Computed values

PdSc3C4 [No. 71]; DFT (r2SCAN); unscreened plasma energy of free electrons: 2.89 eV; least unscreened plasma energy over polarisations: 1.84 eV; lowest plasmon: 12.63 eV; plasmonic quality −ε1/ε2 at 633 nm: 0.17; sunlight absorbed by an opaque piece: 52 %; daylight through a 10 nm film: 43 %
RhFe4V [No. 216]; DFT (r2SCAN); colour CIELAB (L*): 81; colour CIELAB (a*): -2; colour CIELAB (b*): 4; colour CIELAB (C*): 4
RbLiHgF6 [P312]; DFT (r2SCAN); volume: 17.4 Å³/atom
SbSiTe3 [R-3]; r²SCAN+rVV10; mean Bader charge (Sb): 0.64 e; mean Bader charge (Si): 0.70 e; mean Bader charge (Te): -0.45 e
AgPdLa2Sb4 [No. 115]; r²SCAN+rVV10; unscreened plasma energy of free electrons: 3.98 eV; least unscreened plasma energy over polarisations: 2.43 eV; lowest plasmon: 13.54 eV; sunlight absorbed by an opaque piece: 45 %; daylight through a 10 nm film: 32 %; width of hyperbolic range: 0.00 eV
ScK2Si4O10F [No. 87]; DFT (r2SCAN); distance to the next valence band: 0.04 eV
IrAcNa2H8 [No. 164]; r²SCAN shifted to the HSE06 gap; onset of direct absorption at 1 per μm: 3.72 eV; computed onset above band gap: 0.45 eV; onset of direct absorption at 10 per μm: 3.77 eV; direct absorption at 589 nm: 0.00 per μm; efficiency of an ideal solar cell 0.5 μm thick by direct absorption: 0.4 %
Cu2BaP2Se6 [No. 2]; r²SCAN+SOC; valence spin splitting: 0.00 meV; valence spin splitting coefficient α: 0.00 eV Å; conduction spin splitting: 0.00 meV; conduction spin splitting coefficient α: 0.00 eV Å
Sn4SbTe5 [No. 87]; r²SCAN+rVV10; resistivity times mean free path along worst axis: 27.6 ×10⁻¹⁶ Ω m²
Ir6MnMo [No. 123]; DFT (r2SCAN); colour CIELAB (L*): 86; colour CIELAB (a*): 0.00; colour CIELAB (b*): 0.00; colour CIELAB (C*): 0.00
La3Cu2AgIn3 [P-62m]; DFT (r2SCAN); shear modulus: 26.1 GPa; Young's modulus: 68.7 GPa; Poisson ratio: 0.32; density: 7.55 g/cm³; hydrostatic bulk modulus: 60.3 GPa; universal anisotropy index: 1.8
HfZr4Cu [P4/mmm]; DFT (r2SCAN); absorption of a small sphere in water (400 to 700 nm): 17 μm²/μm³; absorption of a small sphere in water (700 to 1350 nm): 4.2 μm²/μm³